Calculations on the (110) surface of WFe2Al (P4/mmm) (12.1 Å film) with PBEsol yield an electron work function of 4.81 eV. With LDA, we obtain for a (100) film of Ti2MoAl3 (about 8 Å thick (on the ordered crystal's own axes)) a density of electronic states g(E) within roughly 0.2 eV on either side of the Fermi level of 0.608 states/eV per atom. Calculations on In2SiS5 (P1) with HSE06 yield an atomic volume of 28.2 Å^3/atom. With PBEsol, we obtain for SrCa2P2 (P-3m1) (remark: doubtful: it relaxed to a cell whose proportions differ from the given one's by over 8%) a bulk modulus of 44 GPa. Calculations on the (001) surface of Ir5Rh4 (Immm) (5.7 Å film) with HISS yield a density of electronic states g(E) within roughly 0.2 eV on either side of the Fermi level of 0.828 states/eV per atom. With HSE06, we obtain for the (11-20) surface of KUF6 (R-3) (11.5 Å film) an E_vac − E_VBM of 8.75 eV. With HSE06, we obtain for the neutral Cu vacancy (V_Cu) in Ca3Cu2O5 (Immm) (50 atoms/cell) a density of electronic states g(E) within roughly 0.4 eV on either side of the Fermi level of 0.120 states/eV per atom. Calculations on an Ir substitutional on Sn (Ir_Sn) (6-fold site) in Sn3O4 (P21/c) (sublattice concentration 1/12) with r²SCAN yield a net spin magnetization integrated over the cell of 1 μB and a largest local spin magnetic moment μ_spin of 0.554 μB. With HSE06, we obtain for the (101) MoSi2-type Ti2Pd surface (I4/mmm) (11.8 Å slab) a calculated electronic band gap of 0.00 eV. With PET-MAD-S 1.6 (machine-learned potential), we obtain for Ca4Au5In (P4/mmm) (remark: without LO-TO splitting) a highest Γ-point phonon frequency of 210 cm⁻¹. With HSE06, we obtain for YZr5N6 (C2/m) (remark: doubtful: it includes the strain energy of another functional's geometry) a formation enthalpy of -1.84 eV atom⁻¹. Calculations on a Cd substitutional on vanadium (Cd_V) in t-LaVO4 (sublattice concentration 1/6) with HSE06 (remark: doubtful) yield a calculated ε(lowest unoccupied) − ε(highest occupied) of 0.000 eV, a net spin magnetization integrated over the cell of 1 μB and a largest local spin magnetic moment μ_spin of 0.168 μB.